First-principles data

Ni₂Te₃ in R3̄m, under 4.5 GPa pressure; PBEsol+DMFT; computed band gap: 0.00 eV
CuGeLu₃S₇ in P6₃, under 10 GPa pressure; HSE06; computed band gap: 2.76 eV
Cd₂Hg₂SSe₃ in P3m1; r²SCAN0; computed band gap: 1.48 eV
Ag2N2C2SO in Pm; HSE06+D3(BJ); computed band gap: 3.21 eV
PdRhSc₂ in P4/mmm, at the lattice parameters of Sc₂NiPd; PBEsol; computed band gap: 0.00 eV
C₄Ge₂SiSn in Aem2; r2SCAN; computed band gap: 1.64 eV
VS2 in Pa-3, spins up-up-down-down; sX-LDA; computed band gap: 2.34 eV
MgCeRu2P2 in P-3m1; HSE06; computed band gap: 0.00 eV
Co₂FeNi in P4/mmm; PBEsol+SOC; computed band gap: 0.00 eV
AsBaRb in P6̄2m; LDA; computed band gap: 0.19 eV
AsF₅Fr₂O in I4mm, -2.4% strain along [110], no Poisson relaxation; HISS; computed band gap: 6.13 eV
BiO₆SbSr₂ in R3̄; N12-SX; computed band gap: 3.50 eV
KNp2S6 in Immm; HISS; computed band gap: 0.00 eV
PtSe₆SnZr in P3m1; r²SCAN+D3(BJ); computed band gap: 0.23 eV
SrCaPb2Te4 in Cmmm; evGW0@r²SCAN; computed band gap: 1.53 eV
CoMo₄Ti₅ in P4/mmm; AM05; computed band gap: 0.00 eV
K2HfHF5 in Amm2, at 16 GPa; rSCAN; computed band gap: 6.04 eV
C₁₀H₆Cl₂N₂S₂ in P1̄, under 1 GPa pressure; r²SCAN+D3(BJ)-ATM; computed band gap: 2.47 eV
Pd10InHgSe2 in I4/mmm, -1% biaxial strain in the (001) plane; r2SCAN; computed band gap: 0.00 eV
AsGaIn₄Sb₄ in Cm; HSE06; computed band gap: 0.26 eV
Al₂Fe₈Si in C2/m, collinear AFM, moments changing sign from one (010) plane to the next; rMS-RPBEl; computed band gap: 0.00 eV
cubic perovskite BaFeO₃, +2.4% strain along [001], no Poisson relaxation; HSE06; computed band gap: 0.00 eV
C₁₄H₂₄Sn₂ in C2/m; LDA; computed band gap: 4.28 eV
Al₄Ga₂InP₁₀Sc₃ in C2; HSE06; computed band gap: 1.97 eV